Calculated properties

| crystal | method | remark | activation barrier from the adsorbed reactant [eV] | energy of the transition state relative to the gas-phase reactant [eV] |
|---|---|---|---|---|
| the reaction cyclo[C(CH(CH3)2)CH2CH2C(CH3)CHCH]* → cyclo[C(CH(CH3)2)CHCH2C(CH3)CHCH]* + H* on Ru(0001) | optB88-vdW//rev-vdW-DF2 | the same calculation in rev-vdW-DF2 missed its lab check | 0.40 | -1.93 |